formula  space group  case  theory  result  lab value
ilmenite-type TiZnO₃  No. 148  -  r2SCAN meta-GGA  min. optical phonon freq. at Γ (imag. as negative) 138.0 cm⁻¹; average ε_∞ 5.316; n_∞ (orientational average) 2.306; optical anisotropy Δn (n_e − n_o) -0.226  -
α-Ta₂C  No. 164  +2.4% biaxial strain in the (0001) plane  PET-MAD-S 1.6 (machine-learned potential)  min. optical phonon freq. at Γ (imag. as negative) 103.8 cm⁻¹  -
Ga4P3Sb  R3m  on the lattice of In4P3Sb  DFT (PBEsol)  min. optical phonon freq. at Γ (imag. as negative) 47.96 cm⁻¹  -
In₂SeS  No. 187  -  PBE+D4  min. optical phonon freq. at Γ (imag. as negative) 20.36 cm⁻¹  -
MgGeN₂  No. 166  -  vdW-DF-C09  min. optical phonon freq. at Γ (imag. as negative) 220.8 cm⁻¹  -
CoPtFe₂  No. 139  -  SevenNet-0 (machine-learned potential)  min. optical phonon freq. at Γ (imag. as negative) 103.7 cm⁻¹  -
AgPtFe₆  No. 123  -  EAM (force field)  min. optical phonon freq. at Γ (imag. as negative) 97.37 cm⁻¹  -
α-rhombohedral B  -  -2.4% biaxial strain in the (10-10) plane, other dimensions held  DFT (PBEsol)  min. optical phonon freq. at Γ (imag. as negative) 486.9 cm⁻¹; average ε_∞ 9.590; n_∞ (orientational average) 3.097  unstrained B (beta-rhombohedral, R-3m): electronic permittivity = 8.4 (polycrystal, short-wavelength side of the 21 um absorption band); unstrained B (phase not stated): refractive index = 3.08
Sr3ZnFe2O6  P4/mmm  -  SevenNet-l3i5 (machine-learned potential)  min. optical phonon freq. at Γ (imag. as negative) 44.89 cm⁻¹  -
Cu₂Rb₂SeTe  No. 99  -  DFT (PBEsol)  min. optical phonon freq. at Γ (imag. as negative) -46.59 cm⁻¹  -
NiCoFe₂  No. 99  -  EAM (force field)  min. optical phonon freq. at Γ (imag. as negative) 51.55 cm⁻¹  -
wurtzite GaAs  -  -0.75% uniaxial strain along [11-20]  DFT-LDA  min. optical phonon freq. at Γ (imag. as negative) 53.56 cm⁻¹  -